[SevenNet-0 (machine-learned potential)] Fe7Pt9 (I4/mmm, tetragonal) (remark: not the ground state; without LO-TO splitting): highest zone-center phonon frequency = 187 cm-1
[MACE-MPA-0 (machine-learned potential)] Au5Ge (R32) (remark: without LO-TO splitting): highest zone-center phonon frequency = 124 cm-1
[PBEsol] Ti5SnGa2O2 (Amm2, orthorhombic) (remark: without LO-TO splitting): highest zone-center phonon frequency = 546 cm-1
[SevenNet-l3i5 (machine-learned potential)] Tl2PdF3I (Amm2) (remark: without LO-TO splitting): highest zone-center phonon frequency = 414 cm-1